Computed values

We ran PET-OMAD-S (machine-learned potential) on VGaO2 (space group R-3m) and found that its cell volume per atom is 10.7 Å^3/atom. We ran HSE06 hybrid DFT on Al3Au2IrHf3 (space group #189) (at 12 gigapascals) and found that its average DOS within approximately ±0.2 eV of the Fermi level is 0.297 states/eV per atom. We ran HSE06 hybrid DFT on Au4RuSc5 (space group #123) (remark: doubtful: it includes the strain energy of another functional's geometry) and found that its formation energy per atom is -0.86 eV atom⁻¹. When AlMn2TaB4 (space group #47) is calculated with DFT (PBEsol), the formation energy per atom is -0.56 eV atom⁻¹. When TlIF6 (space group #166) (at the lattice parameters of CsIF6) is calculated with r2SCAN meta-GGA, the calculated energy gap is 3.99 eV. We ran PET-OMat-S (machine-learned potential) on copper aluminium ditelluride (space group #84) (remark: without LO-TO splitting) and found that its top zone-centre optical mode is 348 cm-1. When SnBr3 (space group R-3) is calculated with HSE06+D3, the cell volume per atom is 43.5 Å^3/atom. We ran DFT (PBEsol) on TiCu2Al (space group P4/mmm) and found that its average DOS within approximately ±0.2 eV of the Fermi level is 0.629 states/eV per atom, its ⟨vF⟩ is 4.623 10⁵ m/s, its spin polarization near the Fermi level is 2.96 % and its maximum local spin moment is 0.496 Bohr magnetons. When Pd4Pt3 (space group #146) (at the lattice parameters of Pt3Ni4) is calculated with PET-OMat-S (machine-learned potential), the bulk elastic modulus is 447 GPa. We ran HSE06 hybrid DFT on ordered Ga0.8Al0.2As0.4Sb0.6 (space group #44) ((100)-plane biaxial strain: +1%) and found that its cell volume per atom is 26.8 Å^3/atom. When CdS (P63mc) is measured, the hole mass is 0.8 m_e (density-of-states). We ran DFT-LDA on zinc blende cadmium(II) sulfide (space group #216) and found that its harmonic mean of the directional hole effective masses is 0.246 mₑ. When ordered HfTe0.25Se0.75 (space group #5) is calculated with r2SCAN meta-GGA, the cell volume per atom is 20.3 Å^3/atom. We ran DFT-LDA on AlNa2F6 (space group #164) (at 15 gigapascals) and found that its average DOS within approximately ±0.2 eV of the Fermi level is 0.846 states/eV per atom. When Al4NiAg2 (space group #166) is calculated with PBEsol+DMFT, the max. long-lived d moment (PM state) is 0.016 Bohr magnetons, the largest equal-time local magnetic moment of any d shell is 0.926 Bohr magnetons and the quasiparticle mass renormalisation is 1.059. We ran TPSSh on Rb2KAu3Bi2 (space group R-3m) (+1.5% shear strain between [0001] and [11-20]) and found that its calculated smallest valence-to-conduction band gap at the same k-point is 1.603 eV. When Mn4Se2STe (space group I-42m) is calculated with PET-OMat-S (machine-learned potential) (remark: not the ground state), the single-crystal elastic constant C44 is 21.91 GPa, the VRH Poisson's ratio is 0.339, the longitudinal sound velocity vl (polycrystalline) is 3.837 km s⁻¹, the polycrystalline shear wave velocity is 1.894 km s⁻¹ and the elastic Debye temperature θD is 212.5 K.